Simulation summary

We ran r2SCAN ΔSCF on r2SCAN+rVV10 geometries on a surface Hf atom (bonded to 7 O, and to O of the adsorbate; 1.8 Å below the adsorbate-free surface's top heavy atom) beside adsorbed atomic O on OH-terminated m-HfO2(-111) (terminal OH: 2.3 nm⁻², bridging OH: 2.3 nm⁻²) (coverage 0.76 per nm²) (remark: its lab check passed, but had no case like this; its calibration, in a metal, may not carry over; less sure for a transition metal in a compound) and found that its core-level Hf 4f7/2 binding energy (from the vacuum level of the adsorbate-free surface, calibrated to one measured line) is 21.47 eV.
We ran HSE06 ΔSCF on r2SCAN+rVV10 geometries on a Hf atom (in C2H7HfO2; bonded to H and 2 O, and to 2 O of the surface) of the adsorbed product of the step O-Hf(OMe)3* → O-HfH(OMe)2* + H2C=O (earlier: Hf(OMe)4 monomer binds at O-H and loses OMe as MeOH) on α-cristobalite SiO2(101) with 4.9 Q³ silanols/nm² (coverage 0.61 per nm²) (remark: its lab check passed, but had no case like this; its calibration, in a metal, may not carry over; the product may have lower forms; less sure for a transition metal in a compound) and found that its core-level Hf 4f7/2 binding energy (from the vacuum level of the adsorbate-free surface, calibrated to one measured line) is 22.30 eV.